Calculated properties

Calculations on Ga1 Si1 Ta4 (P4/mcc, tetragonal) with r²SCAN (remark: metallic, and in good metals electrons carry most of the heat) yield a K/μ of 1.67, a speed of longitudinal sound waves of 5.26 km/s, a sound velocity vT (shear mode) of 3.03 km/s, an average elastic wave velocity vm of 3.37 km/s, a characteristic Debye temperature Θ of 395 K and a κ_min of 0.98 W/m-K.
With r²SCAN, we obtain for Ga12 Ni1 Y4 (Im-3m, cubic) (remark: metallic, and in good metals electrons carry most of the heat) a K/μ of 1.46, a speed of longitudinal sound waves of 4.92 km/s, a sound velocity vT (shear mode) of 2.94 km/s, an average elastic wave velocity vm of 3.26 km/s, a characteristic Debye temperature Θ of 368 K and a κ_min of 0.87 W/m-K.